Simulation summary

Bi4As4Se8Te3S [Pm]
functional: rev-vdW-DF2
formation energy referenced to the R-3m phases of BiAsSe2Te and BiAsSe2S: 8.417 meV per atom

Bi2As2Se4TeS [P2/m]
functional: MS0
remark: doubtful: it includes the strain energy of another functional's geometry
formation energy referenced to the R-3m phases of BiAsSe2Te and BiAsSe2S: 11.20 meV per atom

Bi4As4Se8TeS3 [Pm]
functional: MS0
remark: doubtful: it includes the strain energy of another functional's geometry
formation energy referenced to the R-3m phases of BiAsSe2Te and BiAsSe2S: 6.925 meV per atom